Calculated properties

Task: estimate the r2SCAN+rVV10 result for a surface Ge atom (bonded to 3 Ge, and to C of the adsorbate; 0.5 Å below the adsorbate-free surface's top heavy atom) beside intact adsorbed RuCp2 on bare Ge(100), with buckled dimers (p(2×2)) (coverage 0.78 per nm²) (remark: partly dissociated, with a bond stretched by over 18%).
Answer: germanium–germanium bond length 2.44 Å and interatomic distance of the Ge-C bond (substrate to adsorbate) 1.97 Å